[r2SCAN+rVV10] cubic GaAs (110)/cubic CaSe (100) interface: ideal work of separation = 0.283 J m-2, shortest interatomic distance across the interface = 3.36 Å, interface dipole Δ = 0.279 eV
[r2SCAN+rVV10] Fm-3m K2Pt(110) on R-3m KSmS2(0001): ideal work of separation = 0.582 J m-2, shortest interatomic distance across the interface = 3.00 Å, interface dipole Δ = 1.75 eV
[r2SCAN+rVV10] orthorhombic RuB2 (110)/cubic IrP3 (110) interface (remark: this method failed a lab check: work of separation): ideal work of separation = 2.56 J m-2
[r2SCAN+rVV10] cubic antiperovskite Ca3PN (110)/tetragonal BaTiO3 (110) interface: ideal work of separation = 0.845 J m-2, shortest interatomic distance across the interface = 2.28 Å, interface dipole Δ = -1.65 eV
[r2SCAN+rVV10] cubic RuAl (100)/monoclinic AlGa3N4 (010) [wurtzite (11-20)] interface (remark: this method failed a lab check: work of separation): ideal work of separation = 3.28 J m-2
[r2SCAN+rVV10] Pm-3m ZrRu(110) on Pm-3m AuZn(110): ideal work of separation = 3.61 J m-2, shortest interatomic distance across the interface = 2.70 Å, ΔΦ (ZrRu relative to AuZn) = -0.572 eV
[r2SCAN+rVV10] hexagonal TaB2 (10-11)/cubic LaS (100) interface: ideal work of separation = 1.90 J m-2, shortest interatomic distance across the interface = 2.62 Å, ΔΦ (TaB2 relative to LaS) = 2.43 eV
[r2SCAN+rVV10] monoclinic HfS3 (001)/tetragonal Ca4Sb2O (001) interface: ideal work of separation = 0.469 J m-2, shortest interatomic distance across the interface = 2.80 Å, interface dipole Δ = 0.935 eV